Computed values

a free-standing HfO2 slab (parent phase: monoclinic P21/c, orientation: (001), cation layers: 4) (26 Å² surface cell, 2 × (one O swapped for 2 F) on each of the top and bottom faces) was studied in one-shot HSE06 on r²SCAN+rVV10 orbitals and geometries (remark: not checked against measurements), where its γ_surf (mean of both faces, relative to the crystal and free HF and H2O at 0 K) equals -1.0 J/m^2, its E − E_ref (ref.: bulk monoclinic P21/c with isolated HF and H2O at 0 K) equals -396.0 meV per cation, its substitution energy per O replaced with 2 F, relative to the clean slab, with HF as reactant and H2O as by-product (negative if exothermic) equals -2.101 eV and its IP − IP_bare (each from the bulk valence band edge and averaged over both faces) equals 1.70 eV.
Within PBEsol in Quantum ESPRESSO on r²SCAN+rVV10 geometries, a freestanding Hf0.5Zr0.5O2 membrane with (100) faces and 5 cation layers, derived from the antipolar orthorhombic Pbca polymorph (indices based on a 10.0 × 5.2 × 5.1 Å unit cell, layered Hf/Zr ordering, bare surfaces) (remark: not checked against measurements) is found to have a γ_surf (mean of both faces) of 1.9 J/m^2.
a free-standing ZrO2 slab (parent phase: polar orthorhombic Pca21, orientation: (101), cation layers: 6) (polarized along c, with OH⁻ and H⁺ bound to the positive and negative surfaces respectively, each at a coverage of 1 per 37 Å²) was studied in r²SCAN+rVV10 (remark: not checked against measurements), where its γ_surf (mean of both faces, relative to the crystal and free H2O at 0 K) equals 1.4 J/m^2, its energy above the monoclinic bulk (space group P21/c), with H2O referenced to the free molecule at 0 K equals 574.6 meV per cation, its energy of the uncleaved crystal above the bulk monoclinic phase (space group P21/c) equals 34.8 meV per cation and its total-energy change per pair of compensating surface charges, relative to the bare film, with H2O consumed (negative if favored) equals -3.028 eV.